Calculated properties

chalcopyrite BCuS2; a search for surface states (r2SCAN+rVV10); calculated extent of unoccupied surface states into the band gap 0.40 eV; calculated in-gap extent of occupied surface states above the bulk VBM 0.00 eV; calculated total extent of surface states into the band gap 0.40 eV
Ga4SnSb2Te [I-42m]; a search for surface states (r2SCAN) (remark: may differ on a face or cut of like energy; a narrow gap among heavy atoms, without spin-orbit coupling); calculated extent of unoccupied surface states into the band gap 0.00 eV; calculated in-gap extent of occupied surface states above the bulk VBM 0.00 eV; calculated total extent of surface states into the band gap 0.00 eV
wurtzite-stannite Cu2HgS4Si; a search for surface states (r2SCAN) (remark: may differ on a face or cut of like energy); calculated extent of unoccupied surface states into the band gap 0.01 eV; calculated in-gap extent of occupied surface states above the bulk VBM 0.00 eV; calculated total extent of surface states into the band gap 0.01 eV
Cd2HgTe3 [Cc]; a search for surface states (r2SCAN+rVV10) (remark: may differ on a face or cut of like energy); calculated extent of unoccupied surface states into the band gap 0.00 eV; calculated in-gap extent of occupied surface states above the bulk VBM 0.00 eV; calculated total extent of surface states into the band gap 0.00 eV
CuDyPbSe3 [Pnma]; a search for surface states (r2SCAN) (remark: 4f levels left out); calculated extent of unoccupied surface states into the band gap 0.39 eV; calculated in-gap extent of occupied surface states above the bulk VBM 0.18 eV; calculated total extent of surface states into the band gap 0.57 eV
BaBi2OSr3 [I4mm]; a search for surface states (r2SCAN) (remark: a learned potential puts a cut that couldn't be used 0.17 J/m² lower); calculated extent of unoccupied surface states into the band gap 0.04 eV; calculated in-gap extent of occupied surface states above the bulk VBM 0.00 eV; calculated total extent of surface states into the band gap 0.04 eV
dicalcium silicate (Ca2SiO4) [Pbam]; a search for surface states (r2SCAN) (remark: a learned potential puts a cut that couldn't be used 0.34 J/m² lower; the crystal distorts in a learned potential); calculated extent of unoccupied surface states into the band gap 2.51 eV; calculated in-gap extent of occupied surface states above the bulk VBM 0.00 eV; calculated total extent of surface states into the band gap 2.51 eV
Ca4P2O [I4/mmm]; a search for surface states (r2SCAN); calculated extent of unoccupied surface states into the band gap 0.00 eV; calculated in-gap extent of occupied surface states above the bulk VBM 0.12 eV; calculated total extent of surface states into the band gap 0.12 eV
MgP4Si2Zn [I-4]; a search for surface states (r2SCAN+rVV10) (remark: may differ on a face or cut of like energy); calculated extent of unoccupied surface states into the band gap 0.35 eV; calculated in-gap extent of occupied surface states above the bulk VBM 0.00 eV; calculated total extent of surface states into the band gap 0.35 eV
Ag3SbTe3 [R-3]; a search for surface states (r2SCAN+rVV10) (remark: may differ on a face or cut of like energy); calculated extent of unoccupied surface states into the band gap 0.18 eV; calculated in-gap extent of occupied surface states above the bulk VBM 0.00 eV; calculated total extent of surface states into the band gap 0.18 eV
willemite-type zinc germanate; a search for surface states (r2SCAN) (remark: may differ on a face or cut of like energy); calculated extent of unoccupied surface states into the band gap 0.00 eV; calculated in-gap extent of occupied surface states above the bulk VBM 0.77 eV; calculated total extent of surface states into the band gap 0.77 eV
Sr2GeO4 [P21/c]; a search for surface states (r2SCAN); calculated extent of unoccupied surface states into the band gap 0.56 eV; calculated in-gap extent of occupied surface states above the bulk VBM 0.00 eV; calculated total extent of surface states into the band gap 0.56 eV